| crystal | symmetry | theory | remark | E_mix (ref. Sn3Si5 and Ge3Si5, both Cm) [meV atom⁻¹] |
|---|---|---|---|---|
| SnGe5Si10 | P1 | PBE0 | doubtful: it includes the strain energy of another functional's geometry | 12.78 |
| SnGe2Si5 | Cm | SCAN | doubtful: it includes the strain energy of another functional's geometry | 19.67 |